crystal	space group	case	theory	remark	result
wolframite InTaO4	P2/c	+2% biaxial strain in the (010) plane	mBEEF	doubtful	hole mass (harmonic mean over directions) 4.205 m_e
Au2MoO4	Fd-3m	-	MGGAC	-	hole mass (harmonic mean over directions) 2.795 m_e
MgZrIrAl	F-43m	-	DFT (r2SCAN)	-	hole mass (harmonic mean over directions) 0.601 m_e; shear modulus (Hill average) 67.93 GPa; Young's modulus (Hill average) 177.3 GPa; elastic constant C11 200.1 GPa; elastic constant C12 127.0 GPa
BeZn3TeS3	Imm2	Cm order with 42% unlike pairs	DFT (r2SCAN)	-	hole mass (harmonic mean over directions) 0.356 m_e; median energy of the optical transitions 6.306 eV; energy relative to the R3m order 10.04 meV/atom
palmierite-type Ba3Nb2O8	R-3m	-	hybrid DFT (HSE06)	doubtful: the result may have an error that comes from the set-up or the analysis	hole mass (harmonic mean over directions) 2.170 m_e
La2In2O4I3Br	I4mm	-	rev-vdW-DF2	doubtful: two programs disagree under rev-vdW-DF2	hole mass (harmonic mean over directions) 0.547 m_e
Mg2AgF5	Cmcm	-	vdW-DF2	doubtful	hole mass (harmonic mean over directions) 4.878 m_e
h-BN	P63/mmc	+1.5% uniaxial strain along [1-100], other dimensions held	r2SCAN+rVV10	doubtful	hole mass (harmonic mean over directions) 1.010 m_e
ordered Sn0.2Ge0.8Te	Cm	-1% uniaxial strain along [100]	DFT (PBEsol)	doubtful: the gap is so narrow that the bands may be inverted	hole mass (harmonic mean over directions) 0.084 m_e
C2H6Mg	P21/c	-	rVV10	-	hole mass (harmonic mean over directions) 1.950 m_e
Ruddlesden-Popper Sr2TiO4	I4/mmm	+4.5% uniaxial strain along [110]	WC	doubtful	hole mass (harmonic mean over directions) 1.585 m_e
B2SbAs	Cm	+3% uniaxial strain along [100], other dimensions held	DFT (r2SCAN)	-	hole mass (harmonic mean over directions) 0.271 m_e; uniaxial stress, positive in tension 7.598 GPa
In4Ga2Se5S	P3m1	at 6 GPa	GLLB-SC	-	hole mass (harmonic mean over directions) 0.239 m_e
SnReF6	R-3	on the lattice of PbReF6	DFT (PBEsol)	doubtful	hole mass (harmonic mean over directions) 2.795 m_e
BeMg3S4	P-43m	-	DFT (PBEsol)	doubtful	hole mass (harmonic mean over directions) 0.707 m_e
Pb4Sn3S6Se	Cm	-	DFT (r2SCAN)	-	hole mass (harmonic mean over directions) 0.175 m_e
MgGa2Te4	Aem2	-	HLE16	doubtful	hole mass (harmonic mean over directions) 0.518 m_e
CClN	I4mm	-	rVV10	doubtful	hole mass (harmonic mean over directions) 1.580 m_e
Y2ScGaO6	R-3	-	DFT (PBEsol)	doubtful	hole mass (harmonic mean over directions) 1.463 m_e
BiAs7O12	P1	-	r2SCAN+D3(BJ)	doubtful	hole mass (harmonic mean over directions) 2.736 m_e
In3Ga4P6As	Cm	-	LAK	-	hole mass (harmonic mean over directions) 0.253 m_e
C38H40Cl6N6O2S2	P-1	at 1 GPa	mBEEF	-	hole mass (harmonic mean over directions) 0.911 m_e
LaAlTiO5	C2/c	on the lattice of LaAlSiO5	DFT (r2SCAN)	-	hole mass (harmonic mean over directions) 2.985 m_e; median energy of the optical transitions 8.975 eV
C2H6Zn	P21/c	-	AM05	doubtful	hole mass (harmonic mean over directions) 2.500 m_e